Simulation summary

formula; space group; case; theory; remark; specific surface energy [J/m^2]
KBiS2; P-3m1, no. 164; (10-10) slab, 7.0 Å film; HSE; doubtful: it includes the strain energy of another functional's geometry; 0.23
W2Co; I4/mcm, no. 140; (101) slab, 5.5 Å film; r²SCAN; -; 3.63
BaAu4As2; C2/m, no. 12; (100) slab, 12.0 Å film; HISS; doubtful: it includes the strain energy of another functional's geometry; 0.53
SrAuAg; P-6m2, no. 187; (11-20) slab, 4.7 Å film; GGA-PBEsol; -; 0.87
Sb2OS2; Cmc2_1, no. 36; (110) slab, 14.8 Å film; GGA-PBEsol; -; 0.34
V5Si; Cmmm; (100) surface, 6.1 Å film; r2SCAN+D3(BJ); -; 3.23
HfVO4; C2/m; (100) surface, 6.0 Å film; HSE; -; 0.62
Sc2MnFeCGe2; Cm, no. 8; (010) slab, 9.2 Å film; DFT-LDA; doubtful: it includes the strain energy of another functional's geometry; 2.48
FrAsSe3; P2_1, no. 4; (100) slab, 14.8 Å film; r²SCAN; -; 0.32
CoAsS; Pca2_1, no. 29; (010) slab, 16.5 Å film; HSE; -; 1.45
Zr6AlAs2; P-62m, no. 189; (10-10) slab, 12.7 Å film; PET-OMat-S (machine-learned potential); -; 1.37
Ti4Ni2P3; Amm2, no. 38; (010) slab, 21.4 Å film; HSE; doubtful: it includes the strain energy of another functional's geometry; 2.30